When trigonal BiTe2 (space group P-3m1) is calculated with rev-vdW-DF2, the net magnetic moment μ is 0.00 μ_B/atom.

When orthorhombic SrNiAl2 (space group Cmcm) is calculated with r2SCAN, Reuss's bound at 300 K, the r2SCAN-calculated K_Reuss at room temperature is 54.7 GPa.

When orthorhombic Ge3Se2S (space group Pnma) is calculated with r2SCAN+rVV10, the K_0 is 29 GPa.

When CuAu2TaSe4 (space group P-42m) (temperature: 600, bands: hse06, carriers: electrons, doping: 19) is calculated with r2SCAN's bands fitted to HSE06's (with spin-orbit coupling), the input bandgap (HSE06+SOC) is 1.43 eV.

When orthorhombic SrIn2O4 (space group Cmcm) is calculated with DFT-r2SCAN, the calculated minimum direct band gap is 2.25 eV and the calculated E_g (with SOC) is 2.16 eV. In the lab, SrIn2O4 (tunnel structure, Pnma) shows a band gap of 3.6 eV.

We ran DFT-r2SCAN on LiInPb2 (space group P4/mmm) and found that its mass per unit volume is 8.48 g/cc, its energy relative to competing phases is 41 meV atom⁻¹, its cohesion energy is 2.56 eV atom⁻¹ and its N(E_F) is 0.36 per eV per atom.

We ran DFT-r2SCAN on Re2Mn3Si (space group P63/mmc) and found that its net magnetic moment μ is 0.00 μ_B/atom.

We ran r2SCAN+rVV10 on D024 ZrPt3 (space group P63/mmc) and found that its formation enthalpy is -1.12 eV atom⁻¹. In the lab, ZrPt3 (P63/mmc) shows a formation enthalpy of -552 kJ/mol (298 K).

When tetragonal Cu2Be4SiO8 (space group P42/mcm) is calculated with r2SCAN+U, the lowest optical phonon frequency is 96 1/cm.

When orthorhombic LiNiAsO4 (space group Imma) is calculated with harmonic phonons (r2SCAN+U, with PBEsol+U's Born charges), the lowest optical phonon frequency at Γ from r2SCAN+U (negative if imaginary) is 169 1/cm, the r2SCAN+U maximum zone-center phonon frequency without the nonanalytic correction is 806 1/cm, the lowest phonon frequency at cell-doubling wave vectors (r2SCAN+U, negative if imaginary) is 99 1/cm, the wavenumber of the largest imaginary mode at the r²SCAN+U level (written as negative, 0 if absent) is 0 1/cm, the maximum phonon frequency (r2SCAN+U) is 860 1/cm and the mean phonon wavenumber at the r²SCAN+U level is 407 1/cm.

We ran DFT-r2SCAN on tetragonal Pd6ZnBi (space group P4/mmm) and found that its K_0 is 156 GPa.

When YNiCu4 (space group P-6m2) is calculated with DFT-r2SCAN, the formation enthalpy is -0.22 eV atom⁻¹.

When hexagonal Sc2SiBSe(11-22) (space group P63/mmc) is calculated with DFT-r2SCAN, the work function is 3.62 eV.

We ran phonons alone in r2SCAN, at 300 K on MoZn3 (space group Pm-3m) and found that its r2SCAN electron mean free path at room temperature is 23.6 nm.

We ran DFT-r2SCAN on cubic Au3Ge2Si3P6 (space group I-43m) and found that its calculated minimum direct band gap is 0.61 eV.

When monoclinic K2CN2 (space group C2/m) (temperature: 300) is calculated with Boltzmann equation in the hybrid HSE06, the average phonon linewidth-to-frequency ratio at room temperature from the Boltzmann transport equation with HSE06 is 8.88 %.